DFT results

A H interstitial (H_{i}) in zinc-blende GaAs [F-43m, no. 216] (charge 0, spin 1/2, about C3v symmetry, nucleus: As with 1 H at 1.71 Å and 3 Ga at 2.42 Å, with the most spin) was studied in HSE (remark: this charge is never the stable one; the isotropic part lacks core polarization; in a test radical the isotropic part was over 25% off the all-electron value), where its ⁷⁵As isotropic hyperfine coupling constant a_iso equals 231 MHz and its axial hyperfine interaction parameter b for ⁷⁵As (where A∥ = a + 2b) equals 132 MHz.